GW (G₀W₀@PBE) predicts that As$_{2}$Te$_{2}$Se [R3m, #160] has a computed minimum direct band gap of 0.274 eV.
HSE06@PBE predicts that CdO7Ta2Zn [Imma] has a computed minimum direct band gap of 3.797 eV.